Computed values

Compound; Case; Functional; Remark; Mean energy of the majority-spin W d level in the conduction band (above the valence band edge) [eV]; Bottom of the majority-spin W d level in the conduction band (above the valence band edge) [eV]; Top of the majority-spin W d level in the conduction band (above the valence band edge) [eV]; Filling of the majority-spin W d level in the conduction band [%]; Share on W of the majority-spin W d level in the conduction band [%]
rutile GeO2 (P42/mnm) with W on 6.25% of the Ge sites (2.2×10²¹ cm⁻³); periodic array of neutral dopants, at the undoped r2SCAN lattice, site symmetry mmm, no spin-orbit coupling; HSE06 on r²SCAN geometries; "not checked against measurements; another form is close in energy, and other methods may prefer it"; 5.07; 5.03; 5.12; 0.0; 69